Simulation summary

We ran hybrid DFT (HSE06) on a Si dangling bond (backed by three C) with As in place of the Si near the interface of nitrided SiO2 on the polar faces of 4H-SiC (0.7 Å into 4H-SiC from interface 1, Si face (0001) of 4H-SiC against nitrided SiO2) (remark: one site in one model; shallow levels aren't counted) and found that its favoured charge state with the Fermi energy at the 4H-SiC VBM is 1 e and its q(EF = EC), 4H-SiC is 0.00 e.